First-principles data

When LaHfAu2Ga2 (space group P-6m2) is calculated with PET-OMat-S (machine-learned potential), the elastic constant C44 is 36.45 GPa, the Poisson's ratio (Hill average) is 0.299, the longitudinal speed of sound in a polycrystal is 3.695 km/s, the transverse speed of sound in a polycrystal is 1.978 km/s and the elastic Debye temperature is 237.7 K. We ran WC on intermetallic TiAuIn (space group F-43m) and found that its elastic constant C44 is 56.20 GPa, its Poisson's ratio (Hill average) is 0.332, its longitudinal speed of sound in a polycrystal is 4.311 km/s, its transverse speed of sound in a polycrystal is 2.164 km/s and its elastic Debye temperature is 264.4 K. We ran PET-OMAD-S (machine-learned potential) on intermetallic Ti7Au (space group P4/mmm) (remark: doubtful: it relaxed to a cell whose proportions differ from the given one's by over 8%) and found that its elastic constant C44 is 50.00 GPa, its Poisson's ratio (Hill average) is 0.424, its longitudinal speed of sound in a polycrystal is 4.496 km/s, its transverse speed of sound in a polycrystal is 1.637 km/s and its elastic Debye temperature is 217.9 K. When Ag2BiGaO4 (space group P-3m1) is calculated with MACE-MPA-0 (machine-learned potential), the elastic constant C44 is 15.00 GPa, the Poisson's ratio (Hill average) is 0.391, the longitudinal speed of sound in a polycrystal is 4.114 km/s, the transverse speed of sound in a polycrystal is 1.738 km/s and the elastic Debye temperature is 234.7 K.